Simulation summary

According to r2SCAN+rVV10 shifted to the HSE06 gap, Tl2GeCl4 (space group I4/mmm, tetragonal) has a refractive index at long wavelengths of 2.30, an electronic permittivity of 5.30, a refractive index at 589 nm of 2.64, a birefringence at long wavelengths of 0.109, a birefringence at 589 nm of 0.436 and an onset of direct absorption at 1 per μm of 1.95 eV.
According to DFT-r2SCAN, intermetallic ScRu3Ga2 (space group Cmmm, orthorhombic) has a unscreened plasma energy of free electrons of 4.56 eV, a least unscreened plasma energy over polarisations of 3.84 eV, a lowest plasmon of 12.93 eV, a sunlight absorbed by an opaque piece of 46 %, a daylight through a 10 nm film of 31 % and a width of hyperbolic range of 0.00 eV.
At the DFT-r2SCAN level, TlAgBaF6 (thallium silver barium fluoride) (space group P312, trigonal) shows a calculated least direct gap of 1.84 eV and a calculated band gap with spin-orbit coupling of 1.73 eV.
At the r2SCAN+rVV10 level, RbBiPo2 (space group R-3m, rhombohedral) shows an electron mass (in the ab plane) of 0.072 m_e and an electron mass (along c) of 0.61 m_e.
At the DFT-r2SCAN level, TlVO3 (thallium vanadium oxide) (space group Pbcm, orthorhombic) shows an electron density of states mass of 8.7 m_e, an effective density of conduction states at 300 K of 6.4e+20 per cm³, a distance to the next conduction band of 0.00 eV, a hole mass of 2.5 m_e, a hole density of states mass of 6.4 m_e and an effective density of valence states at 300 K of 4.1e+20 per cm³.
At the DFT-r2SCAN level, LaCeCu2Ge2 (lanthanum cerium copper germanide) (space group P-3m1, trigonal) shows a states at the Fermi level per eV per atom of its element (La 5d) of 0.41, a states at the Fermi level per eV per atom of its element (La 4f) of 0.021, a states at the Fermi level per eV per atom of its element (Ce 5d) of 0.33, a states at the Fermi level per eV per atom of its element (Ce 4f) of 0.23, a states at the Fermi level per eV per atom of its element (Cu 3d) of 0.047 and a states at the Fermi level per eV per atom of its element (Ge 4s) of 0.003.
According to r2SCAN+U shifted to the HSE06 gap, Bi2NiMnO6 (bismuth nickel manganese oxide) (space group C2/c, monoclinic) has a calculated onset above band gap of 0.43 eV, an onset of direct absorption at 10 per μm of 3.11 eV, a direct absorption at 589 nm of 0.00 per μm and an efficiency of an ideal solar cell 0.5 μm thick by direct absorption of 9.4 %.
According to DFT-r2SCAN, Zr2TiNi3PdAs4 (space group Pm, monoclinic) has an electrons per atom (filled shells, Pd 4d) of 9.1, a band centre from the Fermi level (filled shells, Pd 4d) of -4.16 eV, an electrons per atom (filled shells, As 4s) of 1.6, a band centre from the Fermi level (filled shells, As 4s) of -12.14 eV, an electrons per atom (filled shells, As 4p) of 3.8 and a band centre from the Fermi level (filled shells, As 4p) of -4.30 eV.
At the r2SCAN+rVV10 level, Fr2BrCl (space group R-3m, rhombohedral) shows a hole mass (in the ab plane) of 4.1 m_e and a hole mass (along c) of 4.3 m_e.
According to DFT-r2SCAN, Ta2NbGe6 (tantalum niobium germanide) (space group C222, orthorhombic) has a field gradient Vzz (Ta) of 4.89 ×10²¹ V/m², a field gradient's asymmetry (Ta) of 0.48, a quadrupole coupling size (Ta) of 375 MHz, a highest NQR line (Ta) of 78.4 MHz, a field gradient Vzz (Nb) of 1.62 ×10²¹ V/m² and a field gradient's asymmetry (Nb) of 0.27.
According to r2SCAN+rVV10, CsYCoS3 (space group Cmcm) has a largest spin moment within a sphere of 2.26 μB.
According to r2SCAN+rVV10, K2U2HfTe6 (potassium uranium hafnium telluride) (space group C2/m, monoclinic) has a nearest neighbours (Hf–Te) of 2.92 Å, a nearest neighbours (U–Te) of 3.14 Å and a nearest neighbours (K–Te) of 3.46 Å.